{"formula": "HfNiBi", "sg": "F4̄3m", "case": "-3% (110) biaxial strain", "xc": "SevenNet-0 (machine-learned potential)", "E_strain [meV per atom]": 13.25, "mean in-plane normal stress in the tension-positive convention [GPa]": -3.853}
{"formula": "AgSn2", "sg": "Fm-3m", "case": "+1.6% biaxial strain in the (111) plane", "xc": "PBEsol", "remark": "doubtful", "E_strain [meV per atom]": 0.515}
{"formula": "SrAsH", "sg": "P21/m", "case": "-0.8% biaxial strain in the (010) plane", "xc": "rVV10+SOC", "E_strain [meV per atom]": 0.613, "mean in-plane normal stress in the tension-positive convention [GPa]": -0.555}
{"formula": "Cd₄Hg₂STe₅", "sg": "P3m1", "case": "-1% (0001) biaxial strain", "xc": "r2SCAN", "E_strain [meV per atom]": 1.448, "mean in-plane normal stress in the tension-positive convention [GPa]": -0.718}
{"formula": "In₃Al₃NP₅", "sg": "P3m1", "case": "+1% [11̄00] uniaxial strain", "xc": "r2SCAN", "E_strain [meV per atom]": 0.712, "axial stress under uniaxial loading (tensile positive) [GPa]": 1.115}
{"formula": "tetragonal SiS₂", "sg": "I4̄2d", "case": "+1.6% (100) biaxial strain", "xc": "SG4", "E_strain [meV per atom]": 2.118, "mean in-plane normal stress in the tension-positive convention [GPa]": 1.040}
{"formula": "VRuPtAu", "sg": "Pmmm", "case": "+1.5% (100) biaxial strain", "xc": "MACE-MPA-0 (machine-learned potential)", "E_strain [meV per atom]": 6.266, "mean in-plane normal stress in the tension-positive convention [GPa]": 4.272}
{"formula": "SiC", "sg": "Imm2", "case": "under biaxial strain of +3% in the (001) plane, other dimensions fixed", "xc": "r2SCAN", "E_strain [meV per atom]": 32.97, "mean in-plane normal stress in the tension-positive convention [GPa]": 14.70}
{"formula": "Bi2O2Te", "sg": "I4/mmm", "case": "+0.8% biaxial strain in the (001) plane", "xc": "r2SCAN", "E_strain [meV per atom]": 1.440, "mean in-plane normal stress in the tension-positive convention [GPa]": 1.403}
{"formula": "CuO", "sg": "P4₂/mmc", "case": "-2.4% [001] uniaxial strain", "xc": "PET-MAD-S 1.6 (machine-learned potential)", "E_strain [meV per atom]": 5.208, "axial stress under uniaxial loading (tensile positive) [GPa]": -6.353}
{"formula": "Zn4OTe3", "sg": "P-43m", "case": "+1.5% biaxial strain in the (001) plane", "xc": "r2SCAN", "E_strain [meV per atom]": 2.380, "mean in-plane normal stress in the tension-positive convention [GPa]": 1.067}
{"formula": "Ca₃Al₂As₄", "sg": "C2/c", "case": "under biaxial strain of +2.4% in the (010) plane, other dimensions fixed", "xc": "r2SCAN", "E_strain [meV per atom]": 10.03, "mean in-plane normal stress in the tension-positive convention [GPa]": 2.539}
{"formula": "PbBr₃", "sg": "C2/m", "case": "+1.12% shear, axes [100] and [010]", "xc": "rev-vdW-DF2", "E_strain [meV per atom]": 0.294, "shear stress σs [GPa]": 0.117}
{"formula": "CsNaOsO4", "sg": "I-4", "case": "-1.5% biaxial strain in the (100) plane, other dimensions held", "xc": "r2SCAN", "E_strain [meV per atom]": 1.370, "mean in-plane normal stress in the tension-positive convention [GPa]": -0.645}
{"formula": "wurtzite GaN", "case": "+4.5% shear, axes [0001] and [11̄00]", "xc": "Tersoff (force field)", "E_strain [meV per atom]": 5.896, "shear stress σs [GPa]": 3.700}
{"formula": "Cd2Hg2ZnS5", "sg": "R3m", "case": "+0.75% biaxial strain in the (0001) plane", "xc": "r2SCAN+D4", "E_strain [meV per atom]": 0.803, "mean in-plane normal stress in the tension-positive convention [GPa]": 0.709}
{"formula": "K4IBrCl2F4", "sg": "Amm2", "case": "-4.5% biaxial strain in the (001) plane", "xc": "PBEsol", "E_strain [meV per atom]": 8.416, "mean in-plane normal stress in the tension-positive convention [GPa]": -1.305}
{"formula": "ordered Si₀.₁₂₅Ge₀.₈₇₅", "sg": "P4̄m2", "case": "-3% [110] uniaxial strain", "xc": "GFN1-xTB (tight binding)", "E_strain [meV per atom]": 4.480, "axial stress under uniaxial loading (tensile positive) [GPa]": -1.854}
{"formula": "Ni₂GeO₄", "sg": "Fd3̄m", "case": "-1% (001) biaxial strain", "xc": "PET-OMat-S (machine-learned potential)", "E_strain [meV per atom]": 1.724, "mean in-plane normal stress in the tension-positive convention [GPa]": -2.702}
{"formula": "ordered Mg₀.₂Zn₀.₈S₀.₆Se₀.₄", "sg": "R3m", "case": "uniaxial ε_[11̄00] = +3.6%, ε⊥ = 0", "xc": "PET-OMat-S (machine-learned potential)", "E_strain [meV per atom]": 8.503, "axial stress under uniaxial loading (tensile positive) [GPa]": 3.325}
{"formula": "ordered In₀.₇₅Al₀.₂₅P₀.₂₅As₀.₇₅", "sg": "R3m", "case": "-3% [11̄00] uniaxial strain", "xc": "r2SCAN+D4", "E_strain [meV per atom]": 6.653, "axial stress under uniaxial loading (tensile positive) [GPa]": -2.677}
{"formula": "Rb₂SeCl₄IBr", "sg": "I4mm", "case": "-1.2% (110) biaxial strain", "xc": "SCAN+rVV10", "E_strain [meV per atom]": 0.914, "mean in-plane normal stress in the tension-positive convention [GPa]": -0.346}
{"formula": "AgAlO2", "sg": "Pna21", "case": "+1.5% uniaxial strain along [001]", "xc": "mBEEF", "E_strain [meV per atom]": 1.531, "axial stress under uniaxial loading (tensile positive) [GPa]": 1.579}
{"formula": "HfS₃", "sg": "P2₁/m", "case": "+2% [100] uniaxial strain", "xc": "rVV10", "E_strain [meV per atom]": 2.505, "axial stress under uniaxial loading (tensile positive) [GPa]": 1.843}
{"formula": "ordered Ga₀.₅Al₀.₅BN₂", "sg": "Amm2", "case": "under biaxial strain of +1.6% in the (001) plane, other dimensions fixed", "xc": "r2SCAN", "E_strain [meV per atom]": 7.306, "mean in-plane normal stress in the tension-positive convention [GPa]": 9.153}
{"formula": "ordered AgGaSe₀.₅S₀.₅Te", "sg": "C2", "case": "under biaxial strain of +1% in the (001) plane, other dimensions fixed", "xc": "MACE-MPA-0 (machine-learned potential)", "E_strain [meV per atom]": 1.560, "mean in-plane normal stress in the tension-positive convention [GPa]": 0.880}
{"formula": "tetragonal BaPbO₃", "sg": "I4/mcm", "case": "+2% (100) biaxial strain", "xc": "r2SCAN", "E_strain [meV per atom]": 7.651, "mean in-plane normal stress in the tension-positive convention [GPa]": 3.737}
{"formula": "LaAlSeS", "sg": "Pm", "case": "under biaxial strain of +1.6% in the (001) plane, other dimensions fixed", "xc": "r2SCAN", "E_strain [meV per atom]": 5.684, "mean in-plane normal stress in the tension-positive convention [GPa]": 2.280}
{"formula": "MgLi₂SiTe₄", "sg": "I4̄2m", "case": "+1% [100] uniaxial strain", "xc": "PBEsol", "E_strain [meV per atom]": 0.184, "axial stress under uniaxial loading (tensile positive) [GPa]": 0.203}
{"formula": "ordered Mg₀.₇₅Zn₀.₂₅O", "sg": "R3̄m", "case": "uniaxial ε_[0001] = -1.5%, ε⊥ = 0", "xc": "rigid-ion Morse (force field)", "E_strain [meV per atom]": 2.151, "axial stress under uniaxial loading (tensile positive) [GPa]": -4.909}
{"formula": "Ca₃LaFe₄C₄", "sg": "I4mm", "case": "-1% (100) biaxial strain", "xc": "SevenNet-0 (machine-learned potential)", "E_strain [meV per atom]": 1.008, "mean in-plane normal stress in the tension-positive convention [GPa]": -0.987}
{"formula": "ordered GaSe₀.₅S₀.₅", "sg": "R3m", "case": "uniaxial ε_[11̄00] = +1%, ε⊥ = 0", "xc": "rVV10", "E_strain [meV per atom]": 0.702, "axial stress under uniaxial loading (tensile positive) [GPa]": 0.930}